Computed values

- shorted thin-film capacitor of wurtzite-structured ZnO(0001) with Ta-terminated TaN(111) as top and bottom electrodes, B1-phase TaN strained in plane to the film's lattice parameters, 8 cation layers in the film, monodomain: LDA on r2SCAN+rVV10 geometries (remark: the same calculation in r2SCAN+rVV10 missed its lab check; an interface reacted; sensitive to the k-mesh; carriers spilled into the film in r2SCAN+rVV10, so barriers and fields reflect a pinned band edge, not the interface; includes any change in the interface's bonding) change in the interfacial barrier EC − EF on ferroelectric switching (P away from minus toward the electrode) -0.01 eV
- tetragonal (P4mm) PbTiO3(001) sandwiched between RuO2-terminated SrRuO3(001) electrodes under short-circuit conditions, 17 cation planes thick, ending in PbO, cubic perovskite SrRuO3 strained to fit the film, abrupt single-domain model, with Sr in place of all the outermost cations at its top interface, at the bottom electrode: PBEsol with a finer k-mesh on r2SCAN+rVV10 geometries (remark: the same calculation in r2SCAN+rVV10 missed its lab check; carriers spilled into the film in r2SCAN+rVV10, so barriers and fields reflect a pinned band edge, not the interface; sensitive to spin; a band edge is near the Fermi level in r2SCAN+rVV10, so carriers may spill into the film; includes any change in the interface's bonding) change in the interfacial barrier EC − EF on ferroelectric switching (P away from minus toward the electrode) 0.88 eV
- shorted metal-ferroelectric-metal structure of Pca2_1 Hf0.5Zr0.5O2(001) with Ti-terminated TiN(111) as top and bottom electrodes, 8 cation planes thick, ordered alloy, rock-salt TiN strained to fit the film, abrupt single-domain model, polarization counted from cubic fluorite, with 1 O added for each outermost cation at its top interface, at the top electrode: spin-polarized r2SCAN+rVV10 on geometries relaxed without spin (remark: the same calculation in r2SCAN+rVV10 missed its lab check; a band edge is near the Fermi level in r2SCAN+rVV10, so carriers may spill into the film; includes any change in the interface's bonding) change in the interfacial barrier EC − EF on ferroelectric switching (P away from minus toward the electrode) 1.18 eV
- shorted AlN thin-film capacitor (wurtzite structure, (0001) orientation) with TiB2(0001) electrodes terminated by titanium, single-domain film of 8 cation layers, abrupt interfaces, AlB2-type TiB2 coherently strained to the film: r2SCAN+rVV10 (remark: this method missed its lab check; includes any change in the interface's bonding) change in the interfacial barrier EC − EF on ferroelectric switching (P away from minus toward the electrode) -1.95 eV, ΔφBn on switching P from pointing toward the electrode to pointing away from it, scaled to the thick-film limit -1.82 eV, effective screening length λ -0.060 Å
- short-circuited W(110)/Hf0.5Zr0.5O2(001)/W(110) capacitor with a polar Pca2_1 film, 8 cation planes thick, ordered alloy, bcc W strained to fit the film, abrupt single-domain model, polarization counted from cubic fluorite, with 1/2 O removed and 1/2 N added for each outermost cation at its top interface, at the bottom electrode: r2SCAN+rVV10 (remark: this method missed its lab check; includes any change in the interface's bonding) change in the interfacial barrier EC − EF on ferroelectric switching (P away from minus toward the electrode) -0.40 eV, ΔφBn on switching P from pointing toward the electrode to pointing away from it, scaled to the thick-film limit -0.40 eV, effective screening length λ -0.032 Å
- short-circuited Ru(0001)/Hf0.5Zr0.5O2(111)/Ru(0001) capacitor with a polar Pca2_1 film, 6 cation planes thick, ordered alloy, hcp Ru strained to fit the film, abrupt single-domain model, polarization counted from cubic fluorite, with Si in place of all the outermost cations at its top interface, at the bottom electrode: PBEsol on r2SCAN+rVV10 geometries (remark: the same calculation in r2SCAN+rVV10 missed its lab check; includes any change in the interface's bonding) change in the interfacial barrier EC − EF on ferroelectric switching (P away from minus toward the electrode) -0.10 eV
- wurtzite AlN(0001) slab between two TiN(110) contacts held at equal potential, film: 8 cation layers, single domain, electrodes: cubic (B1) TiN strained to film, interfaces: abrupt: r2SCAN+rVV10 (remark: this method missed its lab check; the electrode is strained by up to 6.0%; includes any change in the interface's bonding) change in the interfacial barrier EC − EF on ferroelectric switching (P away from minus toward the electrode) 1.46 eV, ΔφBn on switching P from pointing toward the electrode to pointing away from it, scaled to the thick-film limit 1.55 eV, effective screening length λ 0.051 Å
- a shorted capacitor of wurtzite GaN (0001) between B-ended TiB2(0001) electrodes, 8 cation planes thick, AlB2-type TiB2 strained to fit the film, abrupt single-domain model: PBEsol with a finer k-mesh on r2SCAN+rVV10 geometries (remark: the same calculation in r2SCAN+rVV10 missed its lab check; the electrode is strained by up to 5.2%; carriers spilled into the film in r2SCAN+rVV10, so barriers and fields reflect a pinned band edge, not the interface; includes any change in the interface's bonding) change in the interfacial barrier EC − EF on ferroelectric switching (P away from minus toward the electrode) -1.38 eV